{"formula": "monoclinic InGaO3", "sg": "#8", "xc": "GGA-PBE", "calculated bandgap energy [eV]": 1.43, "lab value": "InGaO3 (β-Ga2O3 type, C2/m): band gap = 3.3 eV (approximate)"}
{"formula": "trigonal B2NP", "sg": "#156", "xc": "DFT-LDA", "formation energy [eV per atom]": -0.58}
{"formula": "tetragonal Ca3Fe2O6", "sg": "#139", "xc": "PBE+U", "formation energy [eV per atom]": -2.58}
{"formula": "rhombohedral Li2BiNbO6", "sg": "#146", "xc": "GGA-PBEsol", "remark": "doubtful", "directional harmonic mean hole mass ⟨1/m_h*⟩⁻¹ [m_0]": 2.354}